F-43m BeTe(100) on I4/mmm Sr2TiO4(001), fit 2 was studied in r²SCAN+rVV10 with HSE06 band edges, where its valence offset (film less substrate) equals 3.12 eV and its conduction offset (film less substrate) equals 1.97 eV.